DFT results

Q: What does optB88-vdW give for ZnSiN₂ (zinc silicon nitride) (R3m)?
A: The hole mass (harmonic mean over directions) is 0.583 m_e.

Task: estimate the DFT-LDA result for Cd substituting for In (11-fold site) in Ag3In4 (Amm2) (6.25% Cd).
Answer: density of states within about 0.4 eV of the Fermi level 0.321 states/eV per atom

Q: What does DFT-LDA give for Ga₃In₉Se₉TeS₂ (P31m) (remark: doubtful: the gap is so narrow that the bands may be inverted)?
A: The mean electron effective mass is 0.06 electron masses.

Q: What does PW91 give for a carbon-for-phosphorus substitution (site 3 of 6) in Al₅InP₆ (P3m1) (4.17% C) (remark: doubtful: the moment doesn't fit the electron count, so bands are partly filled on this k-mesh)?
A: The net spin moment of the cell is 0.555 μB and the largest spin moment on one atom is 0.090 μB.